## In impurity at the Σ5 (210)[001] symmetric tilt grain boundary in face-centered cubic Ir, substituted for the most compressed Ir atom, one solute atom per 0.83 nm² of grain boundary
r²SCAN results
remark: this method missed its lab check
energy of the segregated solute minus that of the solute on a substitutional site in bulk Ir: -0.04 eV